Simulation summary

At the PBE0-D3(BJ) level, gaseous Hf(NMe2)4(OMe2) shows a shortest Hf-N distance (centre to ligand) of 2.048 Å, a longest Hf-N distance (centre to ligand) of 2.062 Å, a Hf-O distance (centre to ligand) of 2.504 Å, an intrinsic atomic orbital charge on the central Hf of 1.37 e and a Bader charge on the central Hf of 2.49 e.